DFT results

* tetragonal Rh3Zn5 (No. 139): r2SCAN imaginary part of the dielectric constant due to interband transitions at 3 eV 9.1, imaginary part of the dielectric constant due to interband transitions at 5 eV 10